Simulation summary

AlH(CH3)2 adsorbed on Al/Ni-terminated NiAl(110) precovered with 1.2 iPr-amd per nm², 1.64 nm² cell, iPr-amd: N,N'-diisopropylacetamidinate by rev-vdW-DF2 (remark: this method missed its lab check on clean surfaces) → adsorption energy (negative if bound) -1.73 eV
wurtzite GaN (space group P63mc), Be on Ga's site next to Sn on Ga's site, charge 0 by r²SCAN → Bader charge of N (one atom 1.1 Å from the defect's centre) -1.68 e, Bader charge of N (one atom 2.0 Å from the defect's centre) -1.73 e, Bader charge of N (mean over 2 atoms 2.6 Å from the defect's centre) -1.60 e, Bader charge of N (mean over 2 atoms 2.9 Å from the defect's centre) -1.74 e, Bader charge of Ga (mean over 2 atoms 3.5 Å from the defect's centre) 1.61 e, Bader charge of N (one atom 3.5 Å from the defect's centre) -1.60 e
amorphous In-Ga-Zn oxide (In:Ga:Zn = 1:3:6), In atom (bonded to 5 O; 3.72 Å from the defect) at interstitial H (charge -1; as H on metal; nearest metals Zn at 1.6 Å, Zn at 1.8 Å, Ga at 2.5 Å, Zn at 3.1 Å and In at 3.2 Å) by HSE06 on r2SCAN geometries (remark: such values missed their lab check, which had only other elements; a learned potential made the glass; usually not the lowest form at this charge) → quadrupole coupling C_Q of ¹¹⁵In 178 MHz
Si-O bond-breaking reaction between the SiON model cluster Si(OH)3-OSi(NH2)3 and water in aqueous solution, 3 additional explicit water molecules, pure water, associative mechanism by r2SCAN-D4/SMD//B3LYP-D4 (remark: this method missed its lab check) → Gibbs energy of the reactant complex relative to the separated reactants (25 °C) -9.0 kJ/mol, Gibbs energy of the first intermediate relative to the separated reactants (adduct, 25 °C) 49.8 kJ/mol, Gibbs energy of the second transition state relative to the separated reactants (2 H transfers, 25 °C) 58.9 kJ/mol, Gibbs energy of the second intermediate relative to the separated reactants (adduct, 25 °C) 30.0 kJ/mol, Gibbs energy of the third transition state relative to the separated reactants (Si-O breaks, 25 °C) 46.6 kJ/mol, Gibbs energy of the product complex relative to the separated reactants (25 °C) 5.2 kJ/mol
Ta2C (space group P-3m1), boron interstitial (B_i), B at its preferred site, with 6 Ta and 2 C in its coordination shell by r²SCAN → shortest B-Ta distance 2.21 Å, shortest B-C distance 2.59 Å, distance of B from the nearest ideal Ta site 2.17 Å
Zn3MgSe4 (space group P-43m), selenium-site fluorine (FSe), chemically ordered alloy by DD-RSH-CAM → distance from the F atom to its nearest neighbour, Mg (charge +1) 1.86 Å, displacement of the F atom from the lattice site (charge +1) 0.72 Å, distance from the F atom to its nearest neighbour, Mg (charge -1) 1.83 Å, displacement of the F atom from the lattice site (charge -1) 1.29 Å
gas-phase reaction Rh2Cl2(PF3)4 → Rh2Cl2(PF3)3 + PF3 by a collision-limit estimate on PBE0-D3(BJ) with Lindemann falloff (remark: not checked against measurements) → log10 of an upper bound on the rate constant in s⁻¹ (300 °C, in 100 Pa of N2) -0.7
TiN (space group Fm-3m), Cd impurity, Δμi ≤ 0 and vacancy E_f ≥ 0 as the only bounds on the rich limits, no limits from other compounds by PBEsol on r2SCAN geometries (remark: the same calculation in r2SCAN missed its lab check) → equilibrium activation energy of diffusion by Ti vacancies, from its most stable site (Ti-rich) 6.17 eV, equilibrium activation energy of diffusion by N vacancies, from its most stable site (Ti-rich) 5.20 eV, equilibrium activation energy of diffusion by Ti vacancies, from its most stable site (N-rich) 3.64 eV, equilibrium activation energy of diffusion by N vacancies, from its most stable site (N-rich) 12.82 eV
the gas-phase abstraction GeH4 + CF3 → GeH3 + CHF3 by ωB97X-D3(BJ) → C-H distance (new bond in the second product) 1.10 Å, C-H Mayer bond order (new bond in the second product) 0.99, Hirshfeld charge on the C in the second product 0.21 e
amorphous In-Zn oxide (In:Zn = 1:2), metal atom (of those within 4 Å) whose 1s level changes most at an O vacancy (charge +2) by r2SCAN ΔSCF (remark: not checked against measurements; a learned potential made the glass; some sites include a lasting rearrangement of the glass) → scatter (1σ) of the core-level Zn 2p binding-energy shift (over 22 sites where that is Zn) 0.35 eV
zinc-blende InAs (space group F-43m), Bi on As's site, neutral by r²SCAN → distance from Bi to In (the 4 nearest In) 2.84 Å
Mo(110) with half a monolayer of O adsorbed at three-fold hollows in a (2×1) pattern, surface Mo atom (bonded to O and 10 Mo, and to C of the adsorbate; 1.1 Å below the adsorbate-free surface's top heavy atom) beside intact adsorbed CF2, adsorbed at a surface density of 0.89 × 10¹⁴ per cm² by RPBE ΔSCF on r2SCAN+rVV10 geometries (remark: its lab check passed, but had no case like this) → core-level Mo 3d5/2 binding energy (from the Fermi level, calibrated to one measured line) 227.94 eV, core-level Mo 3d5/2 binding-energy shift (relative to the substrate's own line) 0.05 eV
the gas-phase dissociation ScEt2(NH2) → ScEt(NH2) + C2H5 by B2GP-PLYP-D3(BJ)//ωB97X-D3(BJ) (remark: not checked against measurements) → bond dissociation energy at 0 K 2.84 eV
HfO2 + 6.25 at.% Ba + 6.25 at.% Mo (cation basis), orthorhombic Pbca, antipolar, no applied stress, one SQS realization with cell contents Hf28Ba2Mo2O64 by r²SCAN (remark: not checked against measurements) → shortest edge of the pseudocubic cell 5.064 Å, middle edge of the pseudocubic cell 5.118 Å, longest edge of the pseudocubic cell 5.255 Å
C (space group Fd-3m), Pd on C's site, charge -2, spin 1, about C3v symmetry, nucleus: C with 4 C at 1.54 to 1.56 Å, 2.97 Å from the atom with the most spin, mean of 3 alike by HSE06 → isotropic ¹³C hyperfine coupling a 5.57 MHz, axial ¹³C hyperfine coupling b (A∥ = a + 2b) -0.49 MHz, net spin on the atom (in its Voronoi cell) 0.015 electrons, net s spin on the atom (in its PAW sphere) 0.002 electrons, net p spin on the atom (in its PAW sphere) 0.009 electrons
reaction RhO(Cp)* → RhO* + (Cp)* on Rh(100) by rev-vdW-DF2 (remark: this method missed its lab check; a bond is so stretched that an adsorbate may be little more than its pieces) → activation barrier from the adsorbed reactant 0.65 eV